When AgZnGaTe3 (silver zinc gallium telluride) (C2221, No. 20) (temperature: 600, bands: hse06, carriers: holes, doping: 19) is calculated with strained cells' stresses (r²SCAN+rVV10), the longitudinal modulus, as AMSET was given it is 77 GPa.

We ran strained cells' stresses (r²SCAN) on Ga2SiTe (I-42d, No. 122) and found that its longitudinal modulus, as AMSET was given it is 105 GPa.

We ran strained cells' stresses (r²SCAN+rVV10) on copper aluminum ditelluride (I-42d, No. 122) (temperature: 600, carriers: electrons, doping: 19) and found that its longitudinal modulus, as AMSET was given it is 95 GPa.

We ran strained cells' stresses (r²SCAN) on ordered Cd0.25Zn0.75Se (Pmn21, No. 31) and found that its longitudinal modulus, as AMSET was given it is 94 GPa.

We ran strained cells' stresses (r²SCAN+rVV10) on ordered ZnSe0.75S0.25 (P-43m, No. 215) (temperature: 600, bands: hse06, carriers: holes, doping: 19) and found that its longitudinal modulus, as AMSET was given it is 112 GPa.

We ran strained cells' stresses (r²SCAN+rVV10) on ordered In0.2Al0.8Sb (Imm2, No. 44) and found that its longitudinal modulus, as AMSET was given it is 95 GPa.

We ran strained cells' stresses (r²SCAN) on wurtzite-stannite copper zinc silicon selenide and found that its longitudinal modulus, as AMSET was given it is 112 GPa.

When beryllium diphosphide (C2/c, No. 15) is calculated with strained cells' stresses (r²SCAN), the longitudinal modulus, as AMSET was given it is 198 GPa.

We ran strained cells' stresses (r²SCAN+rVV10) on Bi2OSe2 (P4/nmm, No. 129) (temperature: 600, carriers: electrons, doping: 19) and found that its longitudinal modulus, as AMSET was given it is 98 GPa.

When BaCaSn intermetallic (Pnma, No. 62) (temperature: 600, carriers: holes, doping: 19) is calculated with r2SCAN, the longitudinal modulus, as AMSET was given it is 56 GPa.

We ran strained cells' stresses (r²SCAN+rVV10) on ordered Mg0.75Hg0.25Te (I-42m, No. 121) (temperature: 600, bands: hse06, carriers: electrons, doping: 19) and found that its longitudinal modulus, as AMSET was given it is 57 GPa.

We ran strained cells' stresses (r²SCAN) on LaAg3S3 (lanthanum silver sulfide) (R-3, No. 148) and found that its longitudinal modulus, as AMSET was given it is 87 GPa.

We ran strained cells' stresses (r²SCAN+rVV10) on ZnSrOSe (P63mc, No. 186) (temperature: 600, carriers: holes, doping: 19) and found that its longitudinal modulus, as AMSET was given it is 108 GPa.

We ran strained cells' stresses (r²SCAN) on ZnAg2SiTe3S (Cm, No. 8) and found that its longitudinal modulus, as AMSET was given it is 72 GPa.

When Cs2Cd2S3 (cesium cadmium sulfide) (C2/m, No. 12) is calculated with strained cells' stresses (r²SCAN+rVV10), the longitudinal modulus, as AMSET was given it is 44 GPa.

When Li2PtO2 (Immm) is calculated with strained cells' stresses (r²SCAN+rVV10), the longitudinal modulus, as AMSET was given it is 171 GPa.